DFT results

We ran PBEsol on the (11-20) facet of manganese rhodium arsenide (MnRhAs) (P63mc) (4.0 Å film) and found that its net spin moment is 1.34 μ_B/atom.